First-principles data

## paramelaconite (Cu4O3), (100) slab, terminated by half a plane of Cu, with Cu2O3 beneath
r²SCAN results
surface energy: 0.99 J/m2

## orthorhombic CsEuBr3 (cesium europium bromide) (Pnma, orthorhombic), (001) slab, terminated by 2 Br, with Br beneath
r²SCAN+rVV10 results
surface energy: 0.32 J/m2

## cubic Ir3Si7 (110) (Im-3m, cubic), terminated by half a plane of Si, with IrSi beneath
r²SCAN results
surface energy: 1.63 J/m2

## trigonal Ca3Fe3SbSi2O14 (10-10) (P321, trigonal), O-terminated, with Ca beneath
r²SCAN+U results
surface energy: 0.98 J/m2